DFT results

Calculations on orthorhombic Al₆Co₅(001) in Immm, No. 71 with DFT (r2SCAN) yield a work function of 4.64 eV.
Calculations on orthorhombic yttrium tritelluride in Cmcm, No. 63 with r²SCAN+D4 yield a shear modulus of 24 GPa and a Young's modulus of 60 GPa.